Calculated properties

Formula, Case, Functional, Remark, "log10 kr (s⁻¹, ZPE-corrected, T = 125 °C)", "log10 kr (s⁻¹, ZPE-corrected, T = 400 °C)"
oxygen vacancy (V_O) close to the interface between amorphous HfO₂ and amorphous Al₂O₃, "0.9 Å into the amorphous Al2O3 from interface 1, total charge 0, reaction: the O vacancy + H2 → 2 H on its cations", r2SCAN + transition-state theory with a kT/h prefactor, one path at one site in one model; the products have a lower arrangement; not checked against measurements, -1.9, 4.4
oxygen vacancy (V_O) close to the interface between amorphous SiO₂ and amorphous InGaZnO₄, "6.4 Å into the amorphous InGaZnO4 from interface 1, total charge +2, reaction: H in the O vacancy + H on a nearby anion → the vacancy + H2", HSE06 + transition-state theory with a kT/h prefactor, one path at one site in one model; not checked against measurements, 8.0, 10.3
oxygen vacancy (V_O) close to the interface between amorphous HfO₂ and amorphous InGaZn₄O₇, "0.8 Å into the amorphous HfO2 from interface 2, total charge 0, reaction: the O vacancy + H2 → 2 H on its cations", HISS + transition-state theory with a kT/h prefactor, one path at one site in one model; may include a change elsewhere in the stack; not checked against measurements, -7.0, 1.4
regular near-interface Si–Si bond in SiO₂/Si₀.₇₅Ge₀.₂₅(001) (Si₀.₇₅Ge₀.₂₅ pseudomorphic to Si), "1.6 Å into the Si0.75Ge0.25 from interface 1, total charge 0, reaction: Si-Si + NH3 → Si-NH2 + H-Si", r2SCAN+rVV10 + transition-state theory with a kT/h prefactor, one path at one site in one model; not checked against measurements, -7.7, 1.0
regular near-interface Si–Si bond in SiO₂/Si₀.₅Ge₀.₅(001) (Si₀.₅Ge₀.₅ pseudomorphic to Si), "1.6 Å into the Si0.5Ge0.5 from interface 1, total charge +1, reaction: Si-H-Si → Si-Si + H on a nearby anion", HISS + transition-state theory with a kT/h prefactor, one path at one site in one model; the products have a lower arrangement; not checked against measurements, 0.8, 6.0
a regular Si-O bond near the interface of amorphous HfO2 on amorphous SiO2, "1.3 Å into the amorphous SiO2 from interface 1, total charge 0, reaction: Si-O + H2 → Si-H + H-O", HSE06 + transition-state theory with a kT/h prefactor, one path at one site in one model; the products have a lower arrangement; not checked against measurements, 1.7, 6.5
an O vacancy near the interface of amorphous Al2O3 on amorphous InGaZnO4, "1.4 Å into the amorphous Al2O3 from interface 2, total charge +1, reaction: H in the O vacancy → the vacancy + H on a nearby anion", HISS + transition-state theory with a kT/h prefactor, "one path at one site in one model; may include a change elsewhere in the stack; more than one step, with one saddle converged; the products have a lower arrangement; not checked against measurements", 0.2, 5.7
oxygen vacancy (V_O) close to the interface between amorphous Al₂O₃ and amorphous InGa₃Zn₂O₈, "1.7 Å into the amorphous InGa3Zn2O8 from interface 2, total charge +1, reaction: H in the O vacancy → the vacancy + H on a nearby anion", HISS + transition-state theory with a kT/h prefactor, one path at one site in one model; an end point may not be fully relaxed; the path dips below its end; not checked against measurements, -5.5, 2.2